Q: What does r2SCAN give for a (100) slab of mixed-valence perovskite AuBr3Cs (7.6 Å film)?
A: The ionization energy is 6.67 eV.

Task: estimate the r2SCAN result for B2CSc (No. 51).
Answer: lattice constant a 5.897 Å, lattice constant b 3.225 Å and lattice constant c 4.096 Å